Simulation summary

According to r2SCAN, an O vacancy plus H close to the interface between orthorhombic-phase Hf0.5Zr0.5O2(100) and amorphous SiO2 (depth into orthorhombic Hf0.5Zr0.5O2 from interface 1: 0.7 Å) (remark: one site in one model; the defect moves or rebonds away from this site; the passivant doesn't stay bonded at the defect; includes a wider rearrangement of the stack; its depth differs with its charge; not checked against measurements) has a binding energy (positive if bound) relative to interstitial H 6.2 Å into the orthorhombic Hf0.5Zr0.5O2 (Fermi level at the VBM of orthorhombic Hf0.5Zr0.5O2) of 0.60 eV and a binding energy (positive if bound) relative to interstitial H 6.2 Å into the orthorhombic Hf0.5Zr0.5O2 (Fermi level at mid-gap of orthorhombic Hf0.5Zr0.5O2) of 0.60 eV.